Simulation summary

We ran r2SCAN on the F-for-O substitution in amorphous Ga-Zn oxide with 5 Ga to every 1 Zn (at an O site with original Ga–O bond lengths of 1.85, 1.85 and 1.89 Å) (remark: a learned potential made the glass; not checked against measurements; one site in one model; it settled at another place or with other bonds) and found that its Fermi level, counted upwards from the conduction band minimum, at which the ion takes two electrons and parts into a neutral O vacancy and a distant ion (charge +1) is 0.04 eV.